DFT results

LiBaOH [P4/nmm], zinc replacing lithium, 1 in 8 by DFT-r2SCAN (remark: doubtful: the moment doesn't fit the electron count, so bands are partly filled on this k-mesh) => net spin magnetic moment per cell 0.852 μB, maximum local spin moment 0.093 μB
Ca2MnSbO6 [C2/m], arsenic replacing antimony, 1 in 4 by DFT-r2SCAN (remark: not the ground state) => net spin magnetic moment per cell 16 μB, maximum local spin moment 3.422 μB
Rb3KCu2P2 [Pm], neutral rubidium vacancy defect (site 2 of 3), 32-atom cell by DFT-r2SCAN (remark: doubtful: the moment doesn't fit the electron count, so bands are partly filled on this k-mesh) => net spin magnetic moment per cell 0.502 μB, maximum local spin moment 0.064 μB
Sr2Zn2Sb2O [P63/mmc], B substituting for Zn, 1 in 12 by r2SCAN+D3(BJ) (remark: doubtful) => net spin magnetic moment per cell 0.307 μB, maximum local spin moment 0.009 μB
C3N [Cmmm], neutral nitrogen vacancy defect, 32-atom cell by PBEsol+SOC => net spin magnetic moment per cell 2.999 μB, largest orbital moment magnitude on any atom 0.000 μB
alpha-NiMoO4, rhenium replacing molybdenum (site 2 of 2), 1 in 4 by DFT-r2SCAN => net spin magnetic moment per cell 7 μB, maximum local spin moment 1.657 μB
α-UO3 [P-3m1], phosphorus replacing oxygen (2-fold site), 1 in 27 by DFT-PBEsol => net spin magnetic moment per cell 1 μB, maximum local spin moment 0.336 μB
Al2SiTe [I-42d], Ge substituting for Al, 1 in 16 by DFT (LDA) (remark: doubtful) => net spin magnetic moment per cell 0.000 μB, maximum local spin moment 0.000 μB
Cs4FeO3 [P-1], gallium replacing iron, 1 in 4 by DFT-r2SCAN => net spin magnetic moment per cell 13 μB, maximum local spin moment 3.275 μB
Cs2Ca2PAs [P4mm], sodium replacing calcium, 1 in 8 by DFT-PBEsol => net spin magnetic moment per cell 1 μB, maximum local spin moment 0.139 μB
Li3VF6 [C2/c], neutral vanadium antisite on the lithium site (site 5 of 5), 60-atom cell by DFT-r2SCAN => net spin magnetic moment per cell 16 μB, maximum local spin moment 2.236 μB
delafossite ScCuO2 [R-3m], tantalum replacing copper, 1 in 7 by MS-PBEl => net spin magnetic moment per cell 2 μB, maximum local spin moment 0.887 μB
Ti2Mo2S7Te [P3m1], zirconium replacing titanium (3-fold site), 1 in 8 by HSE12s => net spin magnetic moment per cell 3.308 μB, maximum local spin moment 0.656 μB
In6P4AsSb [P3m1], neutral antimony antisite on the indium site (site 5 of 6), 36-atom cell by rev-vdW-DF2 (remark: doubtful) => net spin magnetic moment per cell 0.204 μB, maximum local spin moment 0.028 μB
RbAuI4O12 [P1], neutral gold self-interstitial, 36-atom cell by HLE16 => net spin magnetic moment per cell 1 μB, maximum local spin moment 0.409 μB
BaZrO3 [R-3c], tantalum replacing zirconium, 1 in 6 by DSH (remark: doubtful) => net spin magnetic moment per cell 0.500 μB, maximum local spin moment 0.094 μB
BNbO4 [F-43m], P substituting for O, 1 in 16 by DFT-PBEsol => net spin magnetic moment per cell 1 μB, maximum local spin moment 0.335 μB
CuC2N3 [Cmcm], aluminum replacing carbon, 1 in 12 by MS0 => net spin magnetic moment per cell 1 μB, maximum local spin moment 0.224 μB
W4Se3Te5 [P3m1], arsenic replacing tellurium (site 3 of 5), 1 in 15 by r2SCAN+rVV10 (remark: doubtful) => net spin magnetic moment per cell 0.250 μB, maximum local spin moment 0.053 μB
CsK2Br3 [P-3m1], neutral bromine vacancy defect (next to 3 Cs and 3 K), 24-atom cell by DFT-PBEsol (remark: doubtful: the moment doesn't fit the electron count, so bands are partly filled on this k-mesh) => net spin magnetic moment per cell 0.889 μB, maximum local spin moment 0.024 μB
wolframite InNbO4, lutetium replacing niobium, 1 in 4 by DFT-r2SCAN => net spin magnetic moment per cell 2 μB, maximum local spin moment 0.593 μB
HfTiO4 [Pnc2], neutral Ti interstitial, 24-atom cell by DFT-r2SCAN => net spin magnetic moment per cell 2 μB, maximum local spin moment 0.564 μB
Rb2AgCrCl6 [R-3], bromine replacing chlorine, 1 in 18 by mTASK => net spin magnetic moment per cell 9 μB, maximum local spin moment 3.336 μB
NiF2 [Cmmm], aluminum replacing nickel, 1 in 8 by PBEsol+U (remark: doubtful: the moment doesn't fit the electron count, so bands are partly filled on this k-mesh) => net spin magnetic moment per cell 1.783 μB, maximum local spin moment 1.752 μB